Task: estimate the HSE06 on r2SCAN geometries result for an In atom (bonded to 5 O; 3.60 Å from the defect) at an O vacancy holding one H (charge -1; as H on metal; the missing O was bonded to 1 In, 1 Ga and 1 Zn; nearest metals Ga at 1.4 Å, In at 1.8 Å, Zn at 2.2 Å, In at 3.2 Å and Zn at 3.3 Å) in amorphous multicomponent oxide with In, Ga and Zn cations in a mole ratio of 4:2:3 (remark: such values missed their lab check, which had only other elements; a learned potential made the glass; it may ionize in a larger cell; metals trap two of the electrons, and in HSE06 such forms are almost never as stable as charge +1).
Answer: ¹¹⁵In quadrupolar coupling constant C_Q 213 MHz

Q: What does ωB97M-V//ωB97X-D3(BJ) give for the gas-phase dissociative ionization e⁻ + 1-C4H8 → C2H5⁺ + C2H3 + 2 e⁻ (parent molecule: 1-butene)?
A: The 0 K thermochemical limit for the reaction is 12.24 eV.

Task: estimate the ωB97M-V//ωB97X-D3(BJ) result for gaseous Ni(PMe3) (name: (trimethylphosphine)nickel) (remark: a ground state's spin is unsure).
Answer: E(cation, optimized) − E(cation, neutral geometry) -0.16 eV

Q: What does DFT-r2SCAN give for a substitutional Fe impurity at the Co site in B20 CoSi (remark: not checked against measurements)?
A: The triply degenerate eigenvalue of the elastic dipole tensor (> 0 for dilatation of the crystal) is 2.3 eV.

Task: estimate the r2SCAN+rVV10 result for the reaction Hf(NO3)4 → Hf(NO3)3* + NO3* on hydroxylated (-111) surface of monoclinic ZrO2, with 4.5 bridging OH groups per nm² (A = 1.33 nm² per cell) (remark: not checked against measurements).
Answer: reaction energy with the products still adsorbed and the surface annealed, referenced to the separated reactants -3.47 eV

Task: estimate the r2SCAN+rVV10 on rev-vdW-DF2 geometries result for an ordered monolayer of the aminosilane C10H16F9NSi (O-H* + R-SiMe2(NMe2) → O-SiMe2R* + HNMe2, R = 1H,1H,2H,2H-perfluorohexyl) on α-cristobalite SiO2(101) surface with 4.9 single silanol groups per nm² (2.45 molecules/nm², 2 per cell) (remark: this kind of calculation missed its lab check; such changes were mostly too negative).
Answer: work function shift ΔΦ on coating (vacuum-level step, excluding band bending) 0.19 eV

Task: estimate the LAK on r2SCAN geometries result for an In atom (bonded to 6 O; 3.87 Å from the defect) at interstitial H (charge -1; as H on metal; nearest metals Ga at 1.8 Å, In at 2.0 Å, Ga at 2.8 Å, Ga at 3.0 Å and Ga at 3.2 Å) in amorphous multicomponent oxide with In, Ga and Zn cations in a mole ratio of 2:3:1 (remark: such values missed their lab check, which had only other elements; a learned potential made the glass; usually not the lowest form at this charge).
Answer: ¹¹⁵In quadrupolar coupling constant C_Q 205 MHz

Task: estimate the PBEsol (partly with r2SCAN force constants) + T-matrix and Boltzmann transport result for an Al interstitial in diamond-cubic Ge (defect charge +1, conc. 1E20 cm-3, temp. 300 K, relaxation-time approx., w/o free-carrier scattering) (remark: the same calculation in r2SCAN missed its lab check on dopants that give free carriers; from a small supercell, whose images affect the defect strongly; the host's gap nearly or wholly closes in this functional).
Answer: upper cutoff frequency for 50% of the cumulative phonon thermal conductivity 0.98 THz and mean free path below which phonons carry 50% of the heat 920 nm

Task: estimate the DFT-PBEsol result for the band of the Si-O stretch of OH bonded to Si (mixed with the bend of OH bonded to Si; motion of the slab's own bonds; the lower in wavenumber of 2 such; 4 modes per cell) on Si0.5Ge0.5(100), with OH on each dimer's Si and H on its Ge, on alternate sides of the row (in-plane cell area of 1.2 nm²) (remark: not checked against measurements; one random arrangement of the alloy; rough, from few k-points).
Answer: infrared intensity per cell, sum of the two in-plane polarizations 560 km/mol

Q: What does detailed balance with unit sticking on rev-vdW-DF2 give for the chd ligand (1,3-cyclohexadiene) bound to the Co(0001) surface (chd: 1,3-cyclohexadiene) (remark: this method missed its lab check on binding energies)?
A: The lg(k_des/s⁻¹) at T = 200 °C is -1.0, the lg(k_des/s⁻¹) at T = 300 °C is 2.3 and the lg(k_des/s⁻¹) at T = 400 °C is 4.5.

Task: estimate the rev-vdW-DF2 on r2SCAN+rVV10 geometries result for one Ar atom in amorphous SiOₓ with x = 1.75 (modelled as Si40O70) (at one cell's lowest site, centred 3.44 Å from the nearest atom of the undisturbed glass, closest contact Ar to O 3.44 Å) (remark: not checked against measurements; the glass is a bond-switching model).
Answer: binding energy of the dissolved species in the host (free gas as zero, negative if bound) -0.28 eV

Q: What does r2SCAN+rVV10 give for the reaction N-H* + SiH3(NSi2H6) → N-SiH3* + disilazane (first ligand exchange) on β-Si3N4(0001) with 6.0 NH2 and 6.0 NH per nm² (1.50 nm² cell) (remark: not checked against measurements)?
A: The binding energy before reaction (negative if bound) is -0.48 eV, the overall reaction energy, from separated reactants to separated products is -0.17 eV, the energy of the adsorbed products relative to the separated reactants, before desorption is -0.56 eV and the energy required to desorb the gaseous product is 0.40 eV.